DFT results

crystal, system, method, remark, result
amorphous Si3N4 with surface densities of 4.3 NH2 and 4.3 NH per nm², "HfI4 adsorbed on a full inhibitor layer of acetylacetone (enol) (bound by Hacac + NH2* → C5H7O2* + NH3; 3.4 per nm²), at a gas pressure of 10 Pa, in a 1.16 nm² simulation cell", transition-state theory on optB88-vdW//r2SCAN+rVV10, not checked against measurements; one patch of a glass that a learned potential made; the slab has a lower form; with estimated vibrations, "log10 of the equilibrium site occupancy (fraction of sites) by the intact molecule at 250 °C, neglecting reactions -1.4"
bare Cu(111), "bis(ethylcyclopentadienyl)ruthenium adsorbed on a full inhibitor layer of 1,3-dimethylimidazol-2-ylidene (bound by IMe → C5H7N2* + ½ H2; 3.4 per nm²), less one molecule per cell,, 1.48 nm² cell, gas at 10 Pa", transition-state theory on optB88-vdW//r2SCAN+rVV10, not checked against measurements; with estimated vibrations, "log10 of the equilibrium site occupancy (fraction of sites) by the intact molecule at 250 °C, neglecting reactions -5.3"
amorphous Al2O3 with 7.2 OH per nm², "MoOCl4 adsorbed on a full inhibitor layer of butylphosphonic acid (bound by BuPO3H2 + OH* → PC4H10O3* + H2O; 5.4 per nm²), 1.11 nm² cell, gas at 10 Pa", transition-state theory on optB88-vdW//r2SCAN+rVV10, not checked against measurements; one patch of a glass that a learned potential made; the reference layer relaxed to a lower form; the slab has a lower form; with estimated vibrations, "log10 of the equilibrium site occupancy (fraction of sites) by the intact molecule at 400 °C, neglecting reactions -8.5"
methyl-functionalized amorphous SiO2 (model of SiOCH) with 2.8 Si-CH3/nm² and 1.4 OH/nm², "MoO2Br2 adsorbed, at a gas pressure of 10 Pa, in a 1.45 nm² simulation cell", transition-state theory on rev-vdW-DF2//r2SCAN+rVV10, not checked against measurements; one patch of a glass that a learned potential made; the slab may have a lower form, "log10 of the equilibrium site occupancy (fraction of sites) by the intact molecule at 250 °C, neglecting reactions -8.4"
Ru(0001) precovered with one monolayer of H in threefold fcc hollows, "MoCl5 adsorbed, at a gas pressure of 10 Pa, in a 1.01 nm² simulation cell", transition-state theory on optB88-vdW//r2SCAN+rVV10, not checked against measurements; another reaction may be faster; crowded by its periodic images; the adsorbed molecule is an ion, "log10 of the equilibrium site occupancy (fraction of sites) by the intact molecule at 250 °C, neglecting reactions -6.1"
TiN(100) (clean surface), "MoO2Cl2 adsorbed on a full inhibitor layer of benzotriazole (bound by benzotriazole → C6H4N3* + ½ H2; 5.0 per nm²), at a gas pressure of 10 Pa, in a 1.78 nm² simulation cell", transition-state theory on r2SCAN+rVV10, not checked against measurements; its electronic state is in doubt; with estimated vibrations, "log10 of the equilibrium site occupancy (fraction of sites) by the intact molecule at 400 °C, neglecting reactions -9.8"
bare tungsten(110), "MoCl5 adsorbed on a full inhibitor layer of 1-hexene (bound by BuCHCH2 → C6H11* + ½ H2; 3.4 per nm²), at a gas pressure of 10 Pa, in a 1.48 nm² simulation cell", transition-state theory on optB88-vdW//r2SCAN+rVV10, "not checked against measurements; it binds more strongly between the inhibitors; the adsorbed precursor is ionized, so this holds only at about one per cell; with estimated vibrations", "log10 of the equilibrium site occupancy (fraction of sites) by the intact molecule at 400 °C, neglecting reactions 0.0"
amorphous HfO2 surface with an OH density of 6.7 nm⁻², "H2O adsorbed on a full inhibitor layer of methanesulfonic acid (bound by MeSO3H + OH* → CH3SO3* + H2O; 4.2 per nm²), at a gas pressure of 10 Pa, in a 1.19 nm² simulation cell", transition-state theory on ωB97M-V//r2SCAN+rVV10, r2SCAN+rVV10 missed its lab check on layers' densities and losses; one patch of a glass that a learned potential made, "log10 of the equilibrium site occupancy (fraction of sites) by the intact molecule at 250 °C, neglecting reactions -3.0"
bare molybdenum(110), "Mo(CO)6 adsorbed on a full inhibitor layer of aniline (bound by aniline → C6H6N* + ½ H2; 2.6 per nm²), at a gas pressure of 10 Pa, in a 1.54 nm² simulation cell", transition-state theory on rev-vdW-DF2//r2SCAN+rVV10, not checked against measurements; with estimated vibrations, "log10 of the equilibrium site occupancy (fraction of sites) by the intact molecule at 250 °C, neglecting reactions -9.3"